Simulation summary

## Nb incorporated at one Si lattice site in the surface plane of CoSi2(110) with mixed Co–Si termination
BEEF-vdW on rescaled rev-vdW-DF2 geometries results
remark: the same calculation in rev-vdW-DF2 missed its lab check on pure metals
substitution energy (Nb taken from solid Nb, Si returned to solid Si): 0.83 eV
segregation energy (from the like site 3.8 Å deep, negative if this site is favored): 0.35 eV

## Sn substituting for one Si atom at a depth of 2.8 Å in Si/Ti-terminated C54-TiSi2(131), axis convention a < b < c
RPBE on rescaled rev-vdW-DF2 geometries results
remark: the same calculation in rev-vdW-DF2 missed its lab check on pure metals
substitution energy (Sn taken from solid α-Sn, Si returned to solid Si): 1.49 eV
segregation energy (from the like site 4.6 Å deep, negative if this site is favored): 0.06 eV

## substitutional Hf on the Ta site in amorphous Cu50Ta50, mean of the per-site values
DFT-r2SCAN results
remark: not checked against measurements; a learned potential made the glass; only 2 sites gave a value
substitution energy (against bulk Hf and bulk Ta): -0.04 eV

## substitutional Ta on the W site in amorphous Ru46W28N26, mean of the per-site values
DFT-r2SCAN results
remark: not checked against measurements; a learned potential made the glass; only 2 sites gave a value
substitution energy (against bulk Ta and bulk W): -1.40 eV

## Pt substituting for one Ni atom at a depth of 3.3 Å in Ni/Si-terminated NiSi(010), indices refer to a cell with b < a < c
r²SCAN+rVV10 on rescaled rev-vdW-DF2 geometries results
remark: the same calculation in rev-vdW-DF2 missed its lab check on pure metals
substitution energy (Pt taken from solid Pt, Ni returned to ferromagnetic solid Ni): -0.28 eV
segregation energy (from the like site 5.0 Å deep, negative if this site is favored): -0.01 eV

## substitutional Zr replacing one Ti atom at a depth of 0.2 Å beneath the TiN(100) surface
rev-vdW-DF2 results
remark: this method missed its lab check on pure metals
substitution energy (Zr taken from solid Zr, Ti returned to solid Ti): -0.05 eV
segregation energy (from the like site 4.2 Å deep, negative if this site is favored): -0.58 eV

## substitutional Ag at a site 4.5 Å below the Ti(0001) surface
rev-vdW-DF2 results
remark: this method missed its lab check on pure metals; magnetic, but relaxed without spin
substitution energy (Ag taken from solid Ag, Ti returned to solid Ti): 0.11 eV

## substitutional Mg replacing one Si atom at a depth of 4.5 Å beneath the Si-terminated hexagonal MoSi2(10-11) surface
rev-vdW-DF2 results
remark: this method missed its lab check on pure metals
substitution energy (Mg taken from solid Mg, Si returned to solid Si): 1.26 eV

## Sb substituting for one Al atom at a depth of 4.2 Å in Al/Ru-terminated RuAl(110)
RPBE on rescaled rev-vdW-DF2 geometries results
remark: the same calculation in rev-vdW-DF2 missed its lab check on pure metals
substitution energy (Sb taken from gaseous SbH3 minus 3/2 H2, Al returned to solid Al): 0.11 eV

## substitutional I atom in the top layer of Ru(10-11), I does not stay on-site when relaxed
BEEF-vdW on rescaled rev-vdW-DF2 geometries results
remark: the same calculation in rev-vdW-DF2 missed its lab check on pure metals; metastable, as the impurity lies lower away from the site
substitution energy (I taken from gaseous HI minus ½ H2, Ru returned to solid Ru): -1.37 eV
segregation energy (from the like site 4.4 Å deep, negative if this site is favored): -4.96 eV

## substitutional Hf atom in the top layer of Mo(100)
rev-vdW-DF2 results
remark: this method missed its lab check on pure metals
substitution energy (Hf taken from solid Hf, Mo returned to solid Mo): -1.18 eV
segregation energy (from the like site 4.6 Å deep, negative if this site is favored): -1.10 eV

## substitutional H atom in the top layer of Nb(110), H relaxed to one side of the vacancy, including the energy of vacancy formation
r²SCAN+rVV10 on rescaled rev-vdW-DF2 geometries results
remark: the same calculation in rev-vdW-DF2 missed its lab check on pure metals; metastable, as the impurity lies lower away from the site
substitution energy (H taken from gaseous ½ H2, Nb returned to solid Nb): 0.55 eV
segregation energy (from the like site 4.6 Å deep, negative if this site is favored): -1.50 eV